Calculated properties

AlGeTe3, Ga substituting for Ge in a sheet, 1 in 4; r²SCAN; E_vac − E_F: 5.29 eV
Ga2MnWO8 in Cmmm, (100) surface, 9.5 Å film; PBEsol; E_vac − E_F: 7.26 eV
RhPt2Ga2 (11-20) in P-3m1, no. 164, 8.2 Å thick film; mTASK; E_vac − E_F: 4.44 eV
ZrNb4Mn5 (110) in P4/mmm, no. 123, 8.6 Å thick film; LDA; E_vac − E_F: 4.21 eV
Sc3Se2S (100) in Immm, no. 71, 5.6 Å thick film; HSE06; E_vac − E_F: 2.84 eV
Ba2PdGe, (11-20)-oriented film, ~9 Å thick, indexed on the ordered crystal's axes, outermost Pd replaced by Pt; PBEsol; E_vac − E_F: 2.66 eV
Zr5S2 in C2/c, (001) surface, 9.6 Å film; HSE06; E_vac − E_F: 3.48 eV
La2YNi (110) in P4mm, no. 99, 4.9 Å thick film; HSE06; E_vac − E_F: 2.58 eV
NpOI in P4/nmm, no. 129, 2D sheet, 3L; r²SCAN+D3(BJ) (remark: doubtful); E_vac − E_F: 3.84 eV
Mg6AuZn (100) in I4/mmm, no. 139, 4.6 Å thick film; PBEsol; E_vac − E_F: 3.89 eV
WSTe, As(Te) center in a sheet, on 1 of 12 sublattice sites; r²SCAN+rVV10 (remark: doubtful); E_vac − E_F: 5.35 eV
La2Ni2In in P4/mbm, (100) surface, 11.3 Å film; r²SCAN; E_vac − E_F: 2.58 eV
Zr6C2N, (101)-oriented film, film thickness ca. 10 Å, Miller indices {301} referred to the underlying tetragonal lattice; HSE06 (remark: doubtful: this k-mesh is coarse for a metal); E_vac − E_F: 3.13 eV
Ba2CaCu2ZnO6 (101) in P4/mmm, no. 123, 3.7 Å thick film; WC; E_vac − E_F: 3.69 eV
V5S4 in I4/m, (101) surface, 11.8 Å film; PBEsol; E_vac − E_F: 3.80 eV
Ta4Al5 (110) in I4/mmm, no. 139, 12.5 Å thick film; r²SCAN-L; E_vac − E_F: 4.46 eV
Ru5Ni2 (0001) in R-3m, no. 166, 14.8 Å thick film; r²SCAN+SOC; E_vac − E_F: 5.34 eV
RhPt (100) in P4/nmm, no. 129, 10.9 Å thick film; r²SCAN+SOC; E_vac − E_F: 4.87 eV
Zr2In (001) in C2/m, no. 12, 20.7 Å thick film; r²SCAN; E_vac − E_F: 3.62 eV
Ti3Ga (100) in Pmmn, no. 59, 9.2 Å thick film; WC; E_vac − E_F: 4.34 eV
Ti2Ru3Sb2 in R3m, (11-20) surface, 8.7 Å film; N12; E_vac − E_F: 3.71 eV
Ir8Rh2Co in C2/m, (001) surface, 11.6 Å film; r²SCAN; E_vac − E_F: 4.88 eV
CaAu2Al (11-20) in R-3m, no. 166, 4.5 Å thick film; PBEsol; E_vac − E_F: 3.10 eV
Fe6ZrGe4 (0001) in R-3m, no. 166, 13.1 Å thick film; PBEsol (remark: not the ground state); E_vac − E_F: 4.99 eV